When Ca3PbS4 (R-3m) is calculated with optB86b-vdW, the volume is 24 Å^3/atom.
When MoSe11F72 (P-3, #147) is calculated with optB86b-vdW, the total magnetic moment per atom is 0.0 μB per atom.
When InAg3F6 (P21/c, #14) is calculated with r2SCAN, the total magnetic moment per atom is 0.0 μB per atom.
When LaSeS5 (P1, #1) is calculated with HSE06, the theoretical energy band gap is 1.2 eV.
We ran r2SCAN on the (105) surface of alpha-ThSi2-type LaGe2 (I41/amd) and found that its work function is 3.6 eV.
We ran r2SCAN+U on MnHgTeO6 (P312, #149) and found that its volumetric mass density is 7.17 g/cm3 and its formation energy ΔE_cp relative to the most competing phases is -39 meV atom⁻¹.
When the (112) surface of TaGa (Cmcm) is calculated with r2SCAN, the specific surface energy is 2.1 J/m2.
When VCs2Se3 (Cmcm, #63) is calculated with r2SCAN+rVV10, the formation energy from the elements is -1.3 eV per atom.
When Ir16NiSi15 (Cm, #8) is calculated with r2SCAN, the volumetric mass density is 13.29 g/cm3, the formation energy ΔE_cp relative to the most competing phases is 53 meV atom⁻¹, the cohesion energy is 6.55 eV per atom and the D(E_F) is 0.29 per eV per atom.
We ran HSE06 on CdAg2SiO4 (Pc, #7) and found that its theoretical energy band gap is 1.7 eV.
We ran r2SCAN on the (211) surface of Ni4Pt5 (I4/mmm) and found that its specific surface energy is 2.0 J/m2.
When PdMg11Ca (C2/m, #12) is calculated with r2SCAN, the volume is 23 Å^3/atom.
We ran r2SCAN on Chevrel Mo6LiS8 and found that its volume is 18 Å^3/atom.
We ran r2SCAN on Ga4SnO8 (C2/m) and found that its volumetric mass density is 5.79 g/cm3, its formation energy ΔE_cp relative to the most competing phases is 9 meV atom⁻¹ and its cohesion energy is 4.86 eV per atom.
We ran r2SCAN+rVV10 on BiHoS3 (R3c, #161) and found that its rigidity modulus is 22 GPa and its E-modulus is 61 GPa.
When the (112) surface of TaIr2Zn (I4/mmm) is calculated with r2SCAN (remark: on (112), C next to Ta, H to Ir and Ta), the ΔE‡_diss(CH4*, r²SCAN) is 0.81 eV, the dissociative adsorption barrier of gas-phase CH4 (r2SCAN) is 0.602 eV and the DFT-r2SCAN transition-state energy for bond cleavage in CH4 is 0.60 eV.
We ran r2SCAN0 on Ba7PdAl16O32 (P1) (remark: the magnetic order is undecided) and found that its maximum local magnetic moment is 1.33 Bohr magnetons and its magnetisation μ_0M is 0.03 T.
When RhNiHf4(111) (F-43m, #216) is calculated with r2SCAN, the E_ad of F using r²SCAN is -3.218 eV.
When CsGaP (Immm) is calculated with r2SCAN+rVV10, the volumetric mass density is 4.03 g/cm3, the formation energy ΔE_cp relative to the most competing phases is 43 meV atom⁻¹ and the cohesion energy is 2.95 eV per atom.
When CrZrSi (Pnma, #62) is calculated with r2SCAN, the bulk modulus B_0 is 126 GPa.
When TiS2 (P-3m1, #164) is calculated with r2SCAN, the volumetric mass density is 3.07 g/cm3, the formation energy ΔE_cp relative to the most competing phases is -33 meV atom⁻¹ and the cohesion energy is 5.01 eV per atom. Experimentally, it has a density of 3.22 g/cm³ (approximate) and a cohesive energy of 4.94 eV per atom (heats of formation).
When Zn7Cd8MoSi16P32 (I-4, #82) is calculated with r2SCAN, the total magnetic moment per atom is 0.0 μB per atom.
When Hf2Ba3O7 (I4/mmm, #139) is calculated with r2SCAN, the volumetric mass density is 7.70 g/cm3, the formation energy ΔE_cp relative to the most competing phases is -1 meV atom⁻¹ and the cohesion energy is 6.75 eV per atom.
We ran r2SCAN+rVV10 on SnIn6Br8 (R-3, #148) and found that its total magnetic moment per atom is 0.0 μB per atom.
When the (110) surface of Rh2MoO6 (P42/mnm) is calculated with r2SCAN+rVV10, the specific surface energy is 1.4 J/m2.
When PtMg2Ra (Cmcm, #63) is calculated with r2SCAN+rVV10, the total magnetic moment per atom is 0.0 μB per atom.
When Ge4Se9 (Pca21, #29) is calculated with HSE06, the theoretical minimum direct band gap is 2.28 eV.
We ran r2SCAN on AuEr2(001) (Pnma, #62) and found that its work function is 2.9 eV.
We ran a search for hops corrected in HSE06 (with a learned potential, which alone relaxed some or all structures) on RbTaO3 (Pm-3m) (ion: Cu, by: interstitial, directions: 1) and found that its copper interstitial migration energy along the most favorable pathway (HSE06) is 1.097 eV.
When Bi2Ca2Sr2S (I4/mmm, #139) is calculated with r2SCAN+rVV10, the formation energy from the elements is -1.5 eV per atom.
When Fe13Si3 (Pm-3m, #221) is calculated with r2SCAN, the maximum local magnetic moment is 2.85 Bohr magnetons, the magnetisation μ_0M is 2.01 T, the magnitude of the spin polarisation P at the Fermi energy is 48 % and the energy of the lowest non-ferromagnetic order relative to the ferromagnetic state is 94 meV per magnetic atom.
When V4Ca3O13 (C2/c, #15) is calculated with HSE06, the theoretical energy band gap is 4.6 eV.